First-principles data

Crystal	Symmetry	Case	Functional	Remark	Theoretical direct band gap [eV]
Mo2SSe3	#164	(0001) biaxial strain, ε∥ = +1.6%, ε⊥ = 0	GFN1-xTB (tight binding)	doubtful: it relaxed to a cell whose proportions differ from the given one's by over 8%	0.981
GeSi5	#156	+1.5% biaxial strain parallel to (0001)	optB88-vdW	-	1.145